1T-TiTe2 in P-3m1, Bi replacing Te, site fraction 1/18 | LDA (remark: doubtful: it includes the strain energy of another functional's geometry) | substitutional energy: 1.12 eV
NbZrPb2O6 in R3m, Ag replacing Pb (site 1 of 2), site fraction 1/8 | HSE06 (remark: doubtful) | substitutional energy: -0.63 eV
La4Zr3O12 in R-3, N substituting for O (4-fold site), 1 in 24 | r2SCAN | substitutional energy: 5.54 eV
Ni9Hf2Mg in P4/mmm, W replacing Hf, site fraction 1/8 | SCAN+rVV10 (remark: doubtful: it includes the strain energy of another functional's geometry) | substitutional energy: 1.64 eV
In4N2AsSb in Pmm2, P replacing As, site fraction 1/4 | r2SCAN | substitutional energy: -0.15 eV
Hg6SSe5 in C2, I replacing Se (site 2 of 3), site fraction 1/15 | HSE06+D3(BJ) (remark: doubtful: it includes the strain energy of another functional's geometry) | substitutional energy: 0.55 eV
Zn3PdBa4 in Pmm2, Hg replacing Zn (site 3 of 3), site fraction 1/12 | r2SCAN+SOC (remark: doubtful: it includes the strain energy of another functional's geometry) | substitutional energy: -0.90 eV
Al9Ni2Ba in P6/mmm, Sn replacing Al (2-fold site), site fraction 1/18 | r2SCAN | substitutional energy: 1.33 eV
TiAl3-type InPd3, Ga replacing In, site fraction 1/8 | HSE06 | substitutional energy: 0.11 eV
BiPd4La2Sb3 in P-4m2, Au replacing Pd (site 2 of 3), site fraction 1/16 | MACE-MPA-0 (machine-learned potential) | substitutional energy: 0.67 eV
SnRu2U2 in P4/mbm, Bi replacing Sn, site fraction 1/6 | r2SCAN+SOC (remark: doubtful: it includes the strain energy of another functional's geometry) | substitutional energy: 0.62 eV
ZnBeI4 in C2, S replacing I, site fraction 1/24 | r2SCAN+D3(BJ) | substitutional energy: 1.48 eV
LaYOs4 in F-43m, Lu substituting for Y, 1 in 4 | TM (remark: doubtful: it includes the strain energy of another functional's geometry) | substitutional energy: -0.04 eV
RuBaO4 in P21/c, S replacing O (site 4 of 4), site fraction 1/16 | r2SCAN+rVV10 | substitutional energy: 1.57 eV
BaIr2BP in I4mm, Ga substituting for B, 1 in 5 | TM (remark: doubtful: it includes the strain energy of another functional's geometry) | substitutional energy: -0.22 eV
BaP3 in P21/c, Sr replacing Ba, site fraction 1/8 | r2SCAN | substitutional energy: 0.36 eV
CuSrO2 in Cmcm, Sb replacing Cu, site fraction 1/8 | PBEsol | substitutional energy: -0.09 eV
AlIn5P3As3 in P1, N replacing P (site 3 of 3), site fraction 1/6 | r2SCAN | substitutional energy: 0.92 eV
LaAuSTe in Pbcm, Br substituting for S, 1 in 8 | PBEsol | substitutional energy: 0.56 eV
Cd3ZnSe2Te2 in Pm, Al substituting for Cd (site 2 of 3), 1 in 12 | r2SCAN | substitutional energy: 0.97 eV
Co7Ge3Si in P3m1, Fe substituting for Co (next to 6 Co, 2 Ge and 3 Si), 1 in 21 | MACE-MPA-0 (machine-learned potential) | substitutional energy: 0.19 eV
Ni9Hf2As in P4/mmm, Bi replacing As, site fraction 1/4 | r2SCAN+SOC (remark: doubtful: it includes the strain energy of another functional's geometry) | substitutional energy: 1.72 eV
Co6Ti2B in Fm-3m, Ru replacing Co, site fraction 1/24 | PBEsol | substitutional energy: 0.25 eV
Cd3Mg3S5Se in Pm, Ag replacing Mg (site 3 of 3), site fraction 1/6 | LDA (remark: doubtful: it includes the strain energy of another functional's geometry) | substitutional energy: 3.74 eV
Co3CrMg2S8 in R-3m, Zn replacing Co, site fraction 1/6 | r2SCAN (remark: not the ground state) | substitutional energy: 0.57 eV
In3S4 in I41/amd, Na replacing In (6-fold site), site fraction 1/12 | MACE-MPA-0 (machine-learned potential) | substitutional energy: -2.29 eV
BiCuSr in P-6m2, Te replacing Bi, site fraction 1/8 | SG4 | substitutional energy: -0.90 eV
Ir3Ti5 in P4/mmm, Mo replacing Ti (site 3 of 3), site fraction 1/20 | HSE06 | substitutional energy: 1.36 eV
chalcostibite CuSbS2 in Pnma, In replacing Cu, site fraction 1/8 | PBEsol | substitutional energy: 0.97 eV
SnTa3 in P4/mmm, Pb replacing Sn, site fraction 1/8 | r2SCAN+rVV10 | substitutional energy: 1.15 eV
TaZrC2 in R-3m, Hf replacing Zr, site fraction 1/8 | PBEsol | substitutional energy: -0.14 eV
MoWNbS6 in P3m1, Ta replacing Nb, site fraction 1/4 | rVV10 (remark: doubtful: the cells may differ in a second way, such as a distortion that only some of them made, so their differences needn't come from the stated change) | substitutional energy: 0.02 eV